First-principles data

Calculations on a two-dimensional crystal of orthorhombic LaAt3 [Cmcm] (1 layer) with DFT (LDA) yield an energy of cleavage of 0.13 J m⁻².
With r2SCAN+D3(BJ), we obtain for a two-dimensional crystal of monoclinic Zr2Sn3S3Se7 [Cm] (2 layers) an energy of cleavage of 0.31 J m⁻².
Calculations on a two-dimensional crystal of rhombohedral CaTlTeI [R3m] (2 layers) with rVV10 yield an energy of cleavage of 0.54 J m⁻².
With rev-vdW-DF2, we obtain for a sheet of GeP [P-3m1] (4 layers) an energy of cleavage of 0.43 J m⁻².
With PET-OMat-S+D3(BJ) (machine-learned potential), we obtain for a two-dimensional crystal of monoclinic HfS2Br2 [C2/m] (1 layer) an energy of cleavage of 0.25 J m⁻².
With r2SCAN+D3(BJ), we obtain for a two-dimensional crystal of triclinic BaV2F12 (barium vanadium fluoride) [P1] (1 layer) an energy of cleavage of 0.14 J m⁻².
With rVV10, we obtain for a two-dimensional crystal of monoclinic Zr2SSe2Te [Cm] (1 layer) an energy of cleavage of 0.38 J m⁻².
Calculations on a two-dimensional crystal of monoclinic Mo3VSe7Te [Cm] (1 layer) with rVV10 yield an energy of cleavage of 0.50 J m⁻².